First-principles data

Q: What does r2SCAN meta-GGA give for Ca3ScAlSiS8 (P2_1/c)?
A: The density is 2.49 g/cm³, the energy above competing phases is 102 meV/atom and the cohesive energy is 4.78 eV/atom.

Task: estimate the r²SCAN+U result for RbZn2VMoO8 (P2_1/c).
Answer: density 3.44 g/cm³ and energy above competing phases 18 meV/atom

Q: What does r²SCAN+rVV10 give for the (021) surface plane of AgTaS3 (Cmcm) (remark: perhaps lowered by a distortion)?
A: The surface energy is 0.52 J/m2.

Q: What does RPBE give for the (001) surface plane of Fe3CuAl4 (P4/mmm) (slab: large)?
A: The adsorption energy of H by RPBE is -0.36 eV, the adsorption energy of N by RPBE is -1.12 eV and the adsorption energy of H less that of N by RPBE is 0.76 eV.